RPBE//rev-vdW-DF2 run on the reaction Al(CH3CH(CH2)CH3)3Cl* + RuCl(CO)3* → Al(CH3CH(CH2)CH3)2Cl* + Ru(CH3CH(CH2)CH3)Cl(CO)3* on Al/Ru-terminated RuAl(110) (remark: this method puts whole depositions too far uphill; a ligand is bound by another atom than usual) finished: ΔEr (each adsorbed species calculated separately) = -1.04 eV
r2SCAN-D4//ωB97X-D3(BJ) run on electron-impact fragmentation of Fe(CO)4(N2) gas into the anion Fe(CO)4⁻ and the cation N2⁺ (remark: not checked against measurements; the double hybrid and the other functionals disagree) finished: thermochemical threshold at 0 K = 13.69 eV